First-principles data

PBE predicts that NbTaC2 [P-6m2] has a ΔHf of -0.58 eV atom⁻¹.
LDA predicts that NaLiClI [R3m] (at 2 GPa) has an average volume per atom of 21.4 Å³ per atom.